DFT results

We ran SCAN on Cd4MgSe2Te3 (space group No. 160) and found that its electron band mass is 0.10 m_e.
When La2CoAlO6 (space group R-3) is calculated with DFT-HSE06, the electron band mass is 1.18 m_e.
When Na5PO4Te (space group No. 129) is calculated with mBJ, the electron band mass is 0.52 m_e.
When Al5InGa2Te4Se4 (space group Pm) is calculated with rev-vdW-DF2, the electron band mass is 0.12 m_e.
When MoWS2Se2 (space group No. 26) is calculated with r²SCAN+rVV10, the electron band mass is 0.63 m_e.
When Cd2KF5 (space group No. 71) is calculated with DFT-PBEsol, the electron band mass is 0.46 m_e.
When SrSc2S4 (space group Cmcm) is calculated with DFT-r2SCAN, the electron band mass is 0.58 m_e.
When Nb2Pb2BaO8 (space group No. 160) is calculated with DFT-r2SCAN, the electron band mass is 1.30 m_e.
We ran TASK on Rb2KCs3S6 (space group No. 44) and found that its electron band mass is 1.43 m_e.
We ran DFT-r2SCAN on CdAgCsTe2 (space group No. 119) and found that its electron band mass is 0.19 m_e.
When CaSn2O3 (space group Pnma) is calculated with MS0, the electron band mass is 0.53 m_e.
When Nb4AgCu3O12 (space group No. 1) is calculated with DFT-r2SCAN, the electron band mass is 0.99 m_e.